With DFT-r2SCAN, we obtain for LaCuBN (space group P4/nmm) (remark: doubtful: two programs disagree under PBEsol) a lattice constant c of 7.843 Å.
Calculations on Zr2AgZn6 (space group P6/mmm) with SG4 yield a volume of 16.1 Å³ per atom.